First-principles data

| compound | symmetry | theory | shear modulus μ [GPa] | Young's modulus [GPa] |
|---|---|---|---|---|
| TiCu6Zn | C2/m | r²SCAN+rVV10 | 58 | 155 |